Computed values

1. tetragonal TaIr<sub>2</sub>In [I4/mmm]: BLYP calculated bandgap energy 0.00 eV